First-principles data

| formula | case | method | remark | difference of the Ge 2p binding energy from that of gaseous GeH4 (the solid's counted from the valence band maximum of Ge, and the gas's from the vacuum level) [eV] |
|---|---|---|---|---|
| GeO2 on Ge(001) (model 2) | mean line of the regular Ge atoms inside the amorphous GeO2 in a stack | PBEsol ΔSCF on HSE06 geometries | one small model of the interface; includes this model's interface dipole | -5.21 |